Calculated properties

* methylated amorphous SiO2 (a model of SiOCH), with 2.8 Si-CH3 and 1.4 OH per nm², reaction OH* + iPrOH → OiPr* + H2O (iPrOH = isopropanol), 1.45 nm² cell: HSE06-D3(BJ)//r2SCAN+rVV10 (remark: r2SCAN+rVV10 missed its lab check on barriers; one patch of a glass that a learned potential made; the slab may have a lower form) transition-state energy relative to the adsorbed state 1.42 eV, ETS − E(separated reactants) 0.58 eV
* (2×1) Si(100) with one chlorine atom chemisorbed on each atom of the surface dimers, etch step (*Si)2CCl2 + HCl(g) → (*Si)CHCl2 + *SiCl (HCl breaking the C-Si back bond; once the site has reacted with 1 Cl2; C in place of the reacting Si atom), simulation cell of 1.18 nm²: HSE06-D3(BJ)//r2SCAN+rVV10 with a CCSD(T) cluster correction (remark: r2SCAN+rVV10 missed its lab check on barriers; a lower path may exist; includes the strain of a crowded layer) ΔE‡ relative to the adsorbed reactants 2.53 eV, relative TS energy (separated reactants = 0) 2.38 eV, reverse barrier height 2.96 eV, effective barrier (largest energy rise from an earlier to a later state along the pathway) 2.53 eV